Calculated properties

## Ni5B3 (Cmcm)
r2SCAN results
ΔEf: -0.2 eV atom⁻¹

## Mg3Si2 (P4/mbm)
revTPSS results
ΔEf: -0.1 eV atom⁻¹

## ZrTiB2 (Amm2)
r2SCAN results
ΔEf: -0.8 eV atom⁻¹

## HgInSbTe (R3m)
r²SCAN+rVV10 results
ΔEf: -0.2 eV atom⁻¹

## SrThN2 (R-3m)
r2SCAN results
ΔEf: -1.5 eV atom⁻¹

## Ti16Ga8Ge16Si8B (Pmm2), nonmagnetic calculation
r2SCAN results
ΔEf: -0.4 eV atom⁻¹

## Mg3Si2Se6 (P-31c)
r²SCAN+rVV10 results
ΔEf: -1.0 eV atom⁻¹

## GaAl3N4 (Pm)
HSE06+D3 results
ΔEf: -1.4 eV atom⁻¹

## RbTlSe3 (P21/c)
r²SCANh results
ΔEf: -0.6 eV atom⁻¹

## AgCuZnSiTe4 (I-4)
HSE06 results
ΔEf: -0.3 eV atom⁻¹

## Ba6Mo3O12(SO6) (R3)
HSE06 results
ΔEf: -2.4 eV atom⁻¹

## LaCu4Si2 (Cmmm)
r2SCAN results
ΔEf: -0.4 eV atom⁻¹